First-principles data

formula & symmetry & case & functional & remark & result \\
\hline
bismuth oxyselenide(001) surface & No. 139 & against: CdTe & band alignment (HSE06, as a correction to r2SCAN+rVV10) & about 0.6 eV less on a face of like energy & lower of the HSE06 electron and hole injection barriers from CdTe -0.52 eV \\
InGaS$_3$(10$\bar{1}$0) surface & No. 169 & - & band alignment (HSE06, as a correction to r2SCAN+rVV10) & about 0.3 eV less on a face of like energy & lower of the HSE06 electron and hole injection barriers from CdTe 0.66 eV; HSE06 conduction band offset relative to CdTe for the most stable surface 0.66 eV \\